DFT results

crystal & system & theory & remark & result \\
\hline
TiF$_{4}$ adsorbate on a bare α-Al$_{2}$O$_{3}$(0001) slab & molecular adsorption, coverage 0.73 nm⁻² & rev-vdW-DF2//r2SCAN+rVV10 & not checked against measurements; partly dissociated, with a bond stretched by over 18% & adsorption energy, negative when adsorption is favourable -3.98 eV \\
amorphous SiO$_{2}$ surface bearing 4.1 OH per square nanometer & etch step (*O)3SiF + HCl(g) + NH3(g) → (*O)2SiClF + *OH + NH3(g) (HCl breaking the Si-O back bond, with NH3 as the proton's relay), Si site with initial bond lengths Si-F 1.58 Å and Si-O 1.60, 1.61, 1.63 Å, breaking the 1.63 Å bond, 1.45 nm² cell & r2SCAN+rVV10 & one patch of a glass that a learned potential made; one site of one small amorphous model; the reference surface relaxed to a lower form; the saddle covers only a later part of the step; the surface is metastable, as it has a lower form & change in outward dipole moment per cell from the initial surface to the transition state -0.14 e Å \\